Relaxed structures from a DFT study of interstitial Be at the Ga core of the 90° Shockley partial in GaSb (F-43m)

They can include metastable forms and reference structures, such as a clean host or a free molecule. Learned potentials proposed many of the starting structures, and made any amorphous part.

The defect in the dipole's cell (BeGa288Sb288), relaxed in r2SCAN:
577
Lattice="21.2393 -21.3152 0.0118 23.7565 21.3152 -0.032 0 0 17.3492" pbc="T T T"
Sb 22.111 -18.206 0.011
Ga 24.587 -17.307 0.013
Sb 24.484 -14.652 0.007
Sb 16.973 -14.634 0.011
Ga 19.483 -13.746 0.013
Ga 26.953 -13.725 0.005
Sb 11.883 -11.09 0.021
Sb 19.444 -11.084 0.009
Sb 26.92 -11.083 0.001
Ga 21.954 -10.205 0.006
Sb 29.426 -7.569 -0.005
Sb 21.985 -7.545 0.007
Ga 24.493 -6.657 0.003
Ga 31.918 -6.708 0.017
Ga 9.305 -6.611 0.017
Ga 16.987 -6.634 0.001
Sb 31.964 -4.057 0.015
Sb 24.612 -3.996 0.001
Sb 9.215 -3.943 0.019
Ga 4.129 -3.113 0.013
Ga 19.66 -3.099 -0.001
Ga 27.122 -3.099 -0.006
Sb 20.018 -0.453 -0.005
Ga 1.177 0.448 0.013
Sb 8.273 3.102 0.003
Sb 15.553 3.095 -0.004
Sb 22.859 3.103 -0.004
Sb 38.347 3.065 0.006
Ga 17.984 4.045 -0.011
Ga 25.381 4.01 -0.004
Ga 40.843 4.021 -0.01
Sb 33.098 6.607 0.023
Sb 18.069 6.676 0.003
Sb 25.502 6.667 -0.002
Ga 28.023 7.549 0.002
Ga 35.628 7.529 -0.005
Ga 20.551 7.557 -0.004
Sb 13.127 10.172 -0.015
Sb 20.572 10.204 0.001
Sb 28.064 10.213 -0.001
Ga 15.609 11.041 0.025
Ga 23.057 11.103 -0.008
Ga 30.581 11.102 0.012
Sb 23.015 13.758 -0.011
Sb 30.555 13.772 -0.003
Ga 18.051 14.571 -0.015
Ga 25.505 14.649 -0.013
Sb 25.392 17.305 -0.02
Ga 20.397 18.182 -0.017
Sb 3.7 -0.464 0.061
Ga 8.562 0.42 0.134
Ga 33.074 3.913 0.069
Sb 15.581 13.677 0.067
Ga 34.463 -3.265 0.188
Be 15.285 0.698 0.221
Sb 34.981 -0.685 0.694
Ga 13.144 0.689 1.059
Sb 37.617 -0.657 1.92
Sb 13.244 -3.854 2.013
Sb 11.925 3.179 2.029
Sb 30.625 -11.106 2.144
Ga 13.177 -6.543 2.095
Ga 15.871 -2.989 2.13
Sb 31.103 -0.5 2.122
Sb 16.37 -0.36 2.117
Sb 23.734 -0.445 2.148
Ga 26.283 0.46 2.092
Ga 42.501 0.471 2.141
Ga 7.018 4.041 2.129
Ga 14.389 4.113 2.108
Ga 9.412 7.582 2.098
Ga 24.112 18.194 2.148
Sb 18.382 -18.192 2.179
Ga 20.872 -17.292 2.182
Sb 20.75 -14.639 2.177
Sb 28.184 -14.633 2.157
Ga 15.657 -13.79 2.18
Ga 23.243 -13.756 2.175
Sb 15.652 -11.101 2.172
Sb 23.201 -11.101 2.171
Ga 33.126 -10.296 2.16
Ga 10.623 -10.156 2.193
Ga 18.176 -10.202 2.181
Ga 25.691 -10.207 2.172
Sb 33.113 -7.67 2.165
Sb 25.716 -7.555 2.17
Sb 10.636 -7.457 2.179
Sb 18.214 -7.529 2.185
Ga 20.743 -6.654 2.177
Ga 28.209 -6.676 2.162
Sb 5.431 -3.982 2.195
Sb 20.868 -3.992 2.181
Sb 28.303 -4.02 2.163
Ga 38 -3.272 2.168
Ga 30.797 -3.158 2.187
Ga 23.395 -3.094 2.167
Ga 7.933 -3.038 2.223
Ga 4.937 0.435 2.226
Ga 18.886 0.433 2.195
Sb 4.575 3.093 2.169
Sb 19.152 3.093 2.159
Sb 26.64 3.106 2.151
Ga 36.933 3.863 2.168
Ga 21.644 3.996 2.168
Ga 29.209 3.968 2.16
Sb 29.297 6.643 2.162
Sb 36.884 6.573 2.156
Sb 14.359 6.73 2.159
Sb 21.764 6.651 2.166
Ga 31.841 7.508 2.205
Ga 16.852 7.554 2.171
Ga 24.26 7.557 2.166
Sb 16.855 10.187 2.188
Sb 24.3 10.215 2.165
Sb 31.869 10.204 2.178
Ga 19.33 11.083 2.169
Ga 26.803 11.109 2.164
Sb 19.287 13.73 2.169
Sb 26.775 13.769 2.16
Ga 21.759 14.634 2.16
Ga 29.28 14.672 2.166
Sb 21.645 17.287 2.15
Sb 23.761 20.853 2.16
Ga 35.586 -6.821 2.276
Sb 34.287 3.01 2.291
Sb 35.558 -4.189 2.375
Sb 7.49 -0.393 2.421
Ga 10.577 0.727 2.442
Ga 33.548 0.444 2.61
Sb 12.741 -0.396 3.888
Ga 12.073 -2.985 4.231
Sb 41.218 -0.464 4.247
Ga 29.874 0.446 4.243
Ga 38.645 0.452 4.203
Ga 10.694 4.147 4.238
Sb 24.478 -14.658 4.345
Sb 16.969 -14.648 4.343
Ga 19.481 -13.758 4.344
Ga 26.958 -13.772 4.34
Sb 19.447 -11.097 4.342
Sb 26.907 -11.126 4.337
Ga 29.388 -10.258 4.32
Ga 14.395 -10.152 4.331
Ga 21.956 -10.215 4.34
Sb 21.99 -7.557 4.338
Sb 29.381 -7.625 4.329
Sb 14.413 -7.458 4.304
Ga 31.881 -6.855 4.333
Ga 24.493 -6.66 4.336
Ga 16.958 -6.59 4.345
Sb 31.881 -4.237 4.33
Sb 24.611 -4.004 4.33
Sb 17.048 -3.914 4.348
Ga 19.627 -3.081 4.347
Ga 27.114 -3.109 4.327
Sb 27.386 -0.455 4.303
Ga 1.21 0.458 4.346
Ga 15.243 0.463 4.346
Sb 15.462 3.125 4.303
Sb 22.873 3.103 4.331
Sb 38.316 3.097 4.321
Sb 8.233 3.228 4.312
Ga 17.954 3.989 4.33
Ga 25.397 4.005 4.323
Ga 40.839 4.007 4.308
Sb 18.042 6.641 4.341
Sb 25.517 6.67 4.327
Sb 10.661 6.763 4.261
Ga 20.53 7.533 4.333
Ga 35.629 7.513 4.336
Ga 13.145 7.59 4.33
Ga 28.039 7.562 4.326
Sb 13.127 10.214 4.337
Sb 20.56 10.184 4.334
Sb 28.088 10.235 4.327
Ga 23.045 11.091 4.334
Ga 30.61 11.147 4.337
Sb 23.005 13.746 4.331
Sb 30.617 13.836 4.326
Ga 18.052 14.595 4.348
Ga 25.493 14.637 4.327
Sb 25.373 17.292 4.32
Ga 20.404 18.2 4.315
Sb 22.119 -18.202 4.353
Ga 24.596 -17.306 4.352
Sb 11.883 -11.101 4.354
Ga 9.385 -6.493 4.354
Sb 39.213 -4.073 4.362
Sb 9.398 -3.778 4.355
Ga 4.099 -3.12 4.355
Sb 3.705 -0.466 4.375
Sb 19.991 -0.437 4.412
Ga 22.541 0.453 4.354
Sb 30.436 3.063 4.357
Sb 33.093 6.596 4.406
Ga 15.624 11.031 4.366
Sb 15.603 13.657 4.407
Ga 34.29 -3.292 4.541
Ga 33.056 3.899 4.466
Ga 8.803 0.65 4.627
Sb 33.803 -0.698 5.063
Ga 11.103 0.616 5.744
Sb 31.154 -0.673 6.262
Sb 37.662 -0.504 6.437
Ga 42.471 0.457 6.428
Sb 11.826 3.134 6.374
Sb 18.355 -18.202 6.516
Ga 20.853 -17.305 6.519
Sb 20.737 -14.649 6.519
Sb 28.192 -14.624 6.52
Ga 23.235 -13.769 6.516
Ga 15.704 -13.738 6.511
Sb 15.675 -11.067 6.495
Sb 23.19 -11.113 6.512
Sb 30.631 -11.102 6.49
Ga 33.122 -10.262 6.519
Ga 10.622 -10.163 6.522
Ga 18.196 -10.188 6.506
Ga 25.681 -10.224 6.504
Sb 25.698 -7.575 6.506
Sb 33.11 -7.634 6.529
Sb 10.631 -7.466 6.521
Sb 18.228 -7.524 6.497
Ga 20.756 -6.656 6.505
Ga 28.191 -6.715 6.501
Ga 13.168 -6.55 6.494
Sb 28.254 -4.071 6.502
Sb 5.425 -4.001 6.509
Sb 20.882 -4 6.499
Sb 13.219 -3.858 6.488
Ga 30.743 -3.275 6.479
Ga 37.959 -3.169 6.511
Ga 23.408 -3.101 6.501
Ga 7.919 -3.045 6.513
Ga 15.817 -3.003 6.547
Sb 23.755 -0.453 6.511
Ga 4.865 0.452 6.548
Ga 26.261 0.477 6.492
Sb 4.6 3.112 6.505
Sb 19.137 3.09 6.508
Sb 26.62 3.12 6.502
Ga 14.309 4.01 6.485
Ga 21.646 3.986 6.499
Ga 29.17 4.005 6.496
Ga 37.039 3.992 6.527
Ga 7.052 4.054 6.515
Sb 21.76 6.647 6.501
Sb 14.334 6.656 6.49
Sb 29.282 6.669 6.505
Sb 36.951 6.661 6.502
Ga 16.823 7.522 6.512
Ga 24.262 7.546 6.497
Ga 31.818 7.547 6.541
Ga 9.426 7.579 6.454
Sb 16.844 10.163 6.533
Sb 24.301 10.206 6.499
Sb 31.859 10.228 6.515
Ga 19.326 11.056 6.504
Ga 26.805 11.097 6.497
Sb 19.295 13.701 6.501
Sb 26.773 13.759 6.492
Ga 21.758 14.64 6.497
Ga 29.278 14.654 6.49
Sb 21.648 17.298 6.49
Ga 24.118 18.204 6.49
Sb 23.772 20.864 6.477
Ga 35.595 -6.806 6.581
Sb 35.565 -4.176 6.649
Sb 7.355 -0.427 6.603
Ga 18.688 0.449 6.576
Sb 34.52 3.063 6.636
Sb 16.079 -0.344 6.72
Ga 35.235 0.489 6.944
Sb 11.067 -0.426 8.25
Ga 30.139 0.449 8.542
Sb 14.445 -7.51 8.641
Ga 11.715 -3.018 8.567
Sb 27.555 -0.459 8.592
Sb 41.372 -0.467 8.633
Ga 38.892 0.438 8.561
Sb 30.475 3.091 8.635
Ga 10.694 4.083 8.564
Sb 10.652 6.71 8.613
Sb 22.121 -18.206 8.685
Ga 24.599 -17.311 8.684
Sb 24.489 -14.655 8.683
Sb 16.972 -14.633 8.686
Ga 19.482 -13.744 8.688
Ga 26.958 -13.728 8.677
Sb 11.881 -11.091 8.695
Sb 19.443 -11.081 8.683
Sb 26.923 -11.085 8.674
Ga 14.405 -10.188 8.669
Ga 21.955 -10.207 8.681
Ga 29.412 -10.211 8.659
Sb 29.426 -7.567 8.671
Sb 21.986 -7.548 8.68
Ga 24.494 -6.659 8.677
Ga 31.919 -6.712 8.692
Ga 9.301 -6.622 8.693
Ga 16.985 -6.64 8.673
Sb 31.964 -4.06 8.69
Sb 39.203 -4.103 8.655
Sb 9.211 -3.958 8.694
Sb 17.106 -3.98 8.666
Sb 24.613 -3.998 8.675
Ga 4.145 -3.102 8.692
Ga 19.66 -3.107 8.673
Ga 27.123 -3.1 8.668
Sb 20.018 -0.461 8.673
Ga 1.227 0.45 8.707
Ga 22.53 0.456 8.656
Sb 8.274 3.107 8.663
Sb 22.862 3.103 8.673
Sb 38.347 3.066 8.682
Sb 15.528 3.234 8.686
Ga 33.074 3.912 8.744
Ga 25.384 4.01 8.671
Ga 40.843 4.022 8.667
Ga 18.008 4.053 8.677
Sb 33.098 6.607 8.698
Sb 18.071 6.686 8.682
Sb 25.502 6.667 8.673
Ga 28.023 7.548 8.677
Ga 35.627 7.529 8.669
Ga 13.135 7.556 8.654
Ga 20.555 7.563 8.672
Sb 13.126 10.181 8.661
Sb 20.576 10.21 8.677
Sb 28.063 10.212 8.673
Ga 15.61 11.043 8.701
Ga 23.061 11.108 8.667
Ga 30.579 11.099 8.687
Sb 15.582 13.679 8.742
Sb 23.021 13.764 8.665
Sb 30.553 13.768 8.67
Ga 18.051 14.572 8.661
Ga 25.513 14.657 8.663
Sb 25.405 17.315 8.656
Ga 20.397 18.182 8.66
Sb 3.774 -0.446 8.764
Ga 8.59 0.43 8.761
Ga 34.461 -3.266 8.862
Ga 14.954 0.676 9.01
Sb 34.975 -0.686 9.367
Ga 12.673 0.659 10.036
Sb 37.609 -0.657 10.596
Sb 13.234 -3.858 10.69
Sb 11.887 3.152 10.704
Sb 28.192 -14.627 10.831
Ga 23.247 -13.757 10.849
Sb 15.651 -11.1 10.848
Sb 23.202 -11.102 10.845
Sb 30.628 -11.104 10.822
Ga 33.128 -10.296 10.84
Ga 25.693 -10.21 10.847
Sb 33.113 -7.669 10.843
Sb 25.716 -7.557 10.844
Ga 28.209 -6.676 10.838
Ga 13.176 -6.546 10.774
Sb 28.303 -4.02 10.838
Ga 37.998 -3.272 10.842
Ga 23.396 -3.096 10.84
Ga 15.867 -3.041 10.818
Sb 31.102 -0.501 10.796
Sb 23.739 -0.447 10.82
Ga 26.287 0.459 10.764
Ga 42.509 0.474 10.815
Sb 4.595 3.099 10.845
Sb 19.156 3.1 10.848
Sb 26.643 3.105 10.825
Ga 36.931 3.865 10.842
Ga 21.651 3.999 10.844
Ga 29.211 3.968 10.834
Ga 7.032 4.05 10.8
Ga 14.299 4.144 10.82
Sb 29.298 6.643 10.837
Sb 36.883 6.574 10.831
Sb 21.766 6.655 10.842
Sb 14.357 6.753 10.847
Ga 9.419 7.585 10.776
Ga 24.263 7.561 10.841
Sb 24.304 10.221 10.84
Ga 19.331 11.086 10.846
Ga 26.808 11.116 10.839
Sb 19.289 13.732 10.844
Sb 26.785 13.779 10.835
Ga 21.762 14.636 10.835
Ga 29.293 14.682 10.842
Sb 21.649 17.289 10.825
Ga 24.117 18.196 10.823
Sb 23.773 20.855 10.833
Sb 18.388 -18.19 10.854
Ga 20.88 -17.292 10.856
Sb 20.752 -14.639 10.851
Ga 15.656 -13.788 10.855
Ga 10.623 -10.159 10.869
Ga 18.176 -10.202 10.855
Sb 10.636 -7.462 10.856
Sb 18.212 -7.529 10.86
Ga 20.742 -6.658 10.85
Sb 5.452 -3.968 10.87
Sb 20.869 -3.997 10.855
Ga 30.797 -3.16 10.861
Ga 7.961 -3.024 10.907
Sb 16.418 -0.427 10.916
Ga 18.913 0.444 10.873
Ga 5.074 0.455 10.923
Ga 31.841 7.508 10.88
Ga 16.852 7.557 10.852
Sb 16.856 10.19 10.864
Sb 31.869 10.203 10.853
Ga 35.586 -6.82 10.951
Sb 35.556 -4.189 11.05
Sb 34.287 3.01 10.966
Sb 7.665 -0.363 11.097
Ga 33.546 0.444 11.285
Sb 12.691 -0.378 12.57
Ga 12.084 -2.969 12.913
Sb 41.211 -0.466 12.912
Ga 29.873 0.446 12.917
Ga 38.641 0.453 12.873
Ga 10.681 4.105 12.901
Sb 10.66 6.731 12.93
Sb 22.127 -18.202 13.026
Ga 24.605 -17.306 13.028
Sb 24.482 -14.658 13.019
Sb 16.969 -14.647 13.017
Ga 19.481 -13.757 13.017
Ga 26.961 -13.774 13.015
Sb 11.883 -11.101 13.03
Sb 19.447 -11.096 13.016
Sb 26.908 -11.128 13.013
Ga 29.39 -10.259 12.997
Ga 14.394 -10.15 13.007
Ga 21.956 -10.215 13.013
Sb 21.989 -7.557 13.012
Sb 29.381 -7.626 13.006
Sb 14.412 -7.456 12.984
Ga 31.88 -6.854 13.01
Ga 24.492 -6.66 13.01
Ga 16.96 -6.598 13.028
Ga 9.388 -6.496 13.034
Sb 31.88 -4.237 13.006
Sb 39.211 -4.075 13.036
Sb 24.611 -4.004 13.005
Sb 17.05 -3.927 13.041
Sb 9.414 -3.786 13.035
Ga 4.111 -3.117 13.026
Ga 19.627 -3.084 13.019
Ga 27.114 -3.109 13.002
Sb 3.755 -0.458 13.028
Sb 27.386 -0.455 12.977
Ga 1.243 0.459 13.006
Ga 22.554 0.452 13.026
Sb 15.447 3.096 12.96
Sb 22.878 3.103 13.006
Sb 30.436 3.062 13.032
Sb 38.316 3.099 12.994
Sb 8.212 3.225 13.004
Ga 17.933 3.978 13.014
Ga 25.401 4.006 12.996
Ga 40.84 4.008 12.981
Sb 18.04 6.633 13.017
Sb 25.519 6.671 13.002
Ga 20.527 7.53 13.009
Ga 35.629 7.513 13.011
Ga 13.137 7.582 13.021
Ga 28.04 7.563 13.001
Sb 13.122 10.208 13.021
Sb 20.561 10.182 13.008
Sb 28.089 10.236 13.002
Ga 15.619 11.027 13.042
Ga 23.045 11.091 13.009
Ga 30.611 11.146 13.012
Sb 23.009 13.748 13.005
Sb 30.62 13.835 13.003
Ga 18.05 14.593 13.022
Ga 25.498 14.641 13.001
Sb 25.382 17.297 12.993
Ga 20.402 18.199 12.987
Sb 20.01 -0.441 13.086
Ga 15.187 0.422 13.089
Ga 33.056 3.899 13.141
Sb 33.092 6.596 13.081
Sb 15.601 13.654 13.082
Ga 34.289 -3.292 13.216
Ga 8.774 0.656 13.375
Sb 33.801 -0.697 13.739
Ga 11.063 0.666 14.363
Sb 31.152 -0.672 14.937
Sb 37.662 -0.504 15.109
Ga 42.467 0.457 15.085
Sb 11.835 3.143 15.051
Ga 9.43 7.566 15.12
Sb 23.766 20.862 15.121
Sb 18.355 -18.202 15.186
Ga 20.853 -17.305 15.19
Sb 20.736 -14.649 15.191
Sb 28.191 -14.623 15.201
Ga 23.233 -13.767 15.188
Ga 15.704 -13.738 15.185
Sb 15.675 -11.067 15.17
Sb 23.189 -11.111 15.187
Sb 30.632 -11.112 15.164
Ga 33.119 -10.261 15.198
Ga 10.624 -10.16 15.198
Ga 18.197 -10.19 15.183
Ga 25.68 -10.224 15.178
Sb 25.697 -7.574 15.181
Sb 33.108 -7.633 15.206
Sb 10.637 -7.463 15.199
Sb 18.231 -7.528 15.178
Ga 20.756 -6.655 15.18
Ga 28.19 -6.714 15.176
Ga 13.172 -6.534 15.173
Sb 28.253 -4.07 15.178
Sb 5.424 -4.005 15.184
Sb 20.881 -3.998 15.175
Sb 13.228 -3.84 15.172
Ga 30.742 -3.274 15.154
Ga 37.958 -3.17 15.184
Ga 7.921 -3.055 15.18
Ga 23.408 -3.101 15.175
Ga 15.829 -2.967 15.231
Sb 23.758 -0.453 15.188
Ga 18.686 0.437 15.235
Ga 4.852 0.452 15.238
Ga 26.263 0.477 15.167
Sb 4.595 3.112 15.19
Sb 19.14 3.082 15.18
Sb 26.621 3.121 15.178
Ga 14.338 3.971 15.172
Ga 21.642 3.985 15.169
Ga 29.17 4.006 15.171
Ga 37.039 3.992 15.201
Ga 7.045 4.056 15.202
Sb 14.341 6.626 15.167
Sb 21.761 6.645 15.175
Sb 29.282 6.67 15.18
Sb 36.951 6.661 15.177
Ga 16.82 7.518 15.187
Ga 24.262 7.545 15.171
Ga 31.818 7.548 15.216
Sb 16.842 10.16 15.207
Sb 24.301 10.205 15.173
Sb 31.861 10.229 15.19
Ga 19.324 11.053 15.177
Ga 26.805 11.096 15.171
Sb 19.294 13.698 15.174
Sb 26.773 13.757 15.167
Ga 21.756 14.638 15.17
Ga 29.278 14.651 15.166
Sb 21.646 17.296 15.161
Ga 24.116 18.202 15.159
Ga 35.594 -6.807 15.255
Sb 35.564 -4.176 15.323
Sb 7.337 -0.44 15.305
Sb 34.52 3.063 15.31
Sb 16.094 -0.315 15.448
Ga 35.235 0.489 15.619
Sb 11.115 -0.377 16.924
Ga 30.138 0.45 17.219
Ga 38.896 0.436 17.23
Ga 10.691 4.079 17.235
Ga 14.407 -10.186 17.343
Ga 29.411 -10.213 17.33
Sb 14.448 -7.508 17.315
Sb 39.203 -4.104 17.329
Sb 17.108 -3.974 17.343
Ga 11.723 -2.993 17.254
Sb 27.554 -0.458 17.269
Sb 41.378 -0.467 17.3
Ga 22.529 0.455 17.331
Sb 30.474 3.092 17.311
Sb 10.652 6.706 17.288
Ga 13.139 7.545 17.32
